Computed values

[DFT (PBEsol)] ordered K0.5Li0.5BiO3 (space group R32): cell length a = 5.745 Å, unit cell dimension c = 14.27 Å, density = 6.841 g/cc, average nearest-neighbor distance ⟨dNN⟩ = 2.154 Å